With r2SCAN, we obtain for the scandium chromium carbide ScCr₂C₂ [Fddd] a reflectance (450 nm) of 43 %, a reflectance (550 nm) of 45 %, a reflectance (633 nm) of 49 % and a reflectance (650 nm) of 50 %. Calculations on the scandium manganese ruthenium carbide ScMnRu₂C [P4/mmm] with r2SCAN yield a reflectance (450 nm) of 48 %, a reflectance (550 nm) of 52 %, a reflectance (633 nm) of 50 % and a reflectance (650 nm) of 50 %. Calculations on PdIn intermetallic [P2₁3] with r2SCAN yield a reflectance (450 nm) of 51 %, a reflectance (550 nm) of 61 %, a reflectance (633 nm) of 64 % and a reflectance (650 nm) of 64 %. With r2SCAN, we obtain for TiCrAl6 [P4/mmm] a reflectance (450 nm) of 54 %, a reflectance (550 nm) of 59 %, a reflectance (633 nm) of 57 % and a reflectance (650 nm) of 57 %. With r2SCAN, we obtain for Sr₂Au₂Sn intermetallic [C2/c] a reflectance (450 nm) of 53 %, a reflectance (550 nm) of 56 %, a reflectance (633 nm) of 57 % and a reflectance (650 nm) of 58 %. With r2SCAN, we obtain for Pd₂Au₄Bi₃ intermetallic [C2/m] a reflectance (450 nm) of 61 %, a reflectance (550 nm) of 60 %, a reflectance (633 nm) of 57 % and a reflectance (650 nm) of 57 %. Calculations on La₂IrPdCu intermetallic [P4/nmm] with r2SCAN yield a reflectance (450 nm) of 53 %, a reflectance (550 nm) of 51 %, a reflectance (633 nm) of 50 % and a reflectance (650 nm) of 50 %. With r2SCAN, we obtain for Y5Ru4Pt [P4/mmm] a reflectance (450 nm) of 37 %, a reflectance (550 nm) of 46 %, a reflectance (633 nm) of 54 % and a reflectance (650 nm) of 55 %. Calculations on SrLa₃Pt₈ intermetallic [R3m] with r2SCAN yield a reflectance (450 nm) of 51 %, a reflectance (550 nm) of 53 %, a reflectance (633 nm) of 60 % and a reflectance (650 nm) of 61 %. Calculations on Sc₂Pd₉Cu intermetallic [P4/mmm] with r2SCAN yield a reflectance (450 nm) of 64 %, a reflectance (550 nm) of 58 %, a reflectance (633 nm) of 48 % and a reflectance (650 nm) of 47 %. Calculations on TiPd₉In₂ intermetallic [P4/mmm] with r2SCAN yield a reflectance (450 nm) of 59 %, a reflectance (550 nm) of 68 %, a reflectance (633 nm) of 69 % and a reflectance (650 nm) of 68 %. With r2SCAN, we obtain for ScMgCu4Al2 [P4/mmm] a reflectance (450 nm) of 53 %, a reflectance (550 nm) of 64 %, a reflectance (633 nm) of 64 % and a reflectance (650 nm) of 63 %. With r2SCAN, we obtain for Y4PSeS2 [P2/m] a reflectance (450 nm) of 12 %, a reflectance (550 nm) of 30 %, a reflectance (633 nm) of 65 % and a reflectance (650 nm) of 69 %. With r2SCAN, we obtain for MgMoPt₂ intermetallic [P4/mmm] a reflectance (450 nm) of 57 %, a reflectance (550 nm) of 58 %, a reflectance (633 nm) of 63 % and a reflectance (650 nm) of 63 %. With r2SCAN, we obtain for YNb₂Ru₂ intermetallic [I4/mmm] a reflectance (450 nm) of 51 %, a reflectance (550 nm) of 48 %, a reflectance (633 nm) of 50 % and a reflectance (650 nm) of 50 %. With r2SCAN, we obtain for V₄GeC₂ [R3̄m] a reflectance (450 nm) of 50 %, a reflectance (550 nm) of 56 %, a reflectance (633 nm) of 61 % and a reflectance (650 nm) of 61 %.